Simulation summary

Al3B2NP4 (R3m) | HSE06 | formation energy -0.44 eV per atom